Computed values

β-InSe in P63/mmc
functional: LDA
remark: doubtful: the gap is so narrow that the bands may be inverted
effective mass of electrons: 0.06 m_0
measured: InSe (phase not stated): electron mass = 0.143 m_e